Calculated properties

Task: estimate the r2SCAN+SOC result for BaIn2Ga (Amm2) (remark: doubtful).
Answer: density of electronic states g(E) within roughly 0.2 eV on either side of the Fermi level 0.387 states/eV per atom

Task: estimate the r2SCAN+D4 result for a Cd substitutional on In in indium gallium aluminum nitride (InGaAlN3) (Cc, monoclinic) (1 in every 6 substituted).
Answer: substitution energy E_sub 2.53 eV

Q: What does HSE06 give for a Ti substitutional on Pd in palladium boride (Pd2B) (Pnnm, orthorhombic) (1 in every 16 substituted)?
A: The density of electronic states g(E) within roughly 0.4 eV on either side of the Fermi level is 0.215 states/eV per atom.

Q: What does LDA give for the (100) surface of KAuCl2 (C2/m) (12.2 Å film)?
A: The electron affinity χ is 2.79 eV.